DFT results

Calculations on OsTe2 [Pnnm] with r2SCAN+rVV10 yield a net spin moment of 0.0 μ_B/atom.

Calculations on ZrTa3N2 [P31m] with r2SCAN yield a net spin moment of 0.0 μ_B/atom.

Calculations on NaBiMn2O6 [R3, no. 146] with r2SCAN+rVV10 yield a net spin moment of 0.0 μ_B/atom.

Calculations on Ba2ZrSnO6 [P4/mmm] with HSEsol yield a net spin moment of 0.0 μ_B/atom.

Calculations on Ni2Al [Cmmm] with r2SCAN yield a net spin moment of 0.0 μ_B/atom.

With PBE, we obtain for PtBe [P213, no. 198] a net spin moment of 0.0 μ_B/atom.

With r2SCAN, we obtain for Pt2InSn [P-6m2, no. 187] a net spin moment of 0.0 μ_B/atom.

Calculations on CsCaI3 [P63/mmc, no. 194] with r2SCAN+rVV10 yield a net spin moment of 0.0 μ_B/atom.

With r2SCAN+rVV10, we obtain for Sc3InO6 [R3, no. 146] a net spin moment of 0.0 μ_B/atom.

With r2SCAN, we obtain for CaCu4Ga [P-6m2, no. 187] a net spin moment of 0.0 μ_B/atom.

With r2SCAN+rVV10, we obtain for KAgI2 [I-42d, no. 122] a net spin moment of 0.0 μ_B/atom.

Calculations on Li2YAu4 [I4/mmm, no. 139] with r2SCAN yield a net spin moment of 0.0 μ_B/atom.

Calculations on CsBaScTe3 [Cmcm, no. 63] with PBE yield a net spin moment of 0.0 μ_B/atom.

With r2SCAN, we obtain for Rb2KVO4 [P21/m] a net spin moment of 0.0 μ_B/atom.

With r2SCAN+U, we obtain for Fe2CrF6 [P2, no. 3] a net spin moment of 0.0 μ_B/atom.

With r2SCAN, we obtain for Hf5Ga4Pb [Pmmn, no. 59] a net spin moment of 0.0 μ_B/atom.

Calculations on Rb2LiInI6 [I4, no. 79] with r2SCAN+rVV10 yield a net spin moment of 0.0 μ_B/atom.

Calculations on ScWB4 [P6/mmm] with r2SCAN yield a net spin moment of 0.0 μ_B/atom.

Calculations on KCu3Te2 [C2/m] with r2SCAN+rVV10 yield a net spin moment of 0.0 μ_B/atom.

Calculations on corundum-type In2O3 [R-3c, no. 167] with r2SCAN yield a net spin moment of 0.0 μ_B/atom.

With r2SCAN, we obtain for Ba2ZnF6 [Cmce, no. 64] a net spin moment of 0.0 μ_B/atom.

Calculations on BiF5 [I4/mcm, no. 140] with r2SCAN+D4 yield a net spin moment of 0.0 μ_B/atom.

Calculations on EuInAlS4 [Ama2] with r2SCAN+rVV10 (remark: the magnetic order is undecided) yield a net spin moment of 1.0 μ_B/atom.

Calculations on BaHg2Tl2 [P42/mnm, no. 136] with r2SCAN yield a net spin moment of 0.0 μ_B/atom.

Calculations on TiBe3 [R-3m, no. 166] with r2SCAN yield a net spin moment of 0.2 μ_B/atom.

With r2SCAN+rVV10, we obtain for BaCuSb [P63/mmc] a net spin moment of 0.0 μ_B/atom.

With PBE, we obtain for NaCaP [F-43m, no. 216] a net spin moment of 0.0 μ_B/atom.

Calculations on LaLuSe3 [Cmcm, no. 63] with r2SCAN yield a net spin moment of 0.0 μ_B/atom.

With r2SCAN, we obtain for Ce2Ni2Zn [Immm, no. 71] a net spin moment of 0.0 μ_B/atom.

With PBE, we obtain for Rb2CrF6 [Fm-3m, no. 225] a net spin moment of 0.2 μ_B/atom.

Calculations on Ca2EuPt3P3 [P-62m, no. 189] with PBE yield a net spin moment of 0.7 μ_B/atom.

Calculations on LiCrH2 [C2/m, no. 12] with r2SCAN yield a net spin moment of 0.0 μ_B/atom.